Simulation summary

crystal  case  theory  remark  ω_harm (intensity-weighted mean) [1/cm]
H/Si(110) (H-capped everywhere but the reacting site)  band of the Si-H stretch of SiH bonded to three Si (4 modes per cell) at the reacting site after the step SiHCl3(g) → SiCl3* + H* (at two bonded surface atoms (bare Si and bare Si)), 1.3 nm² cell  rev-vdW-DF2  the product may have lower forms  2098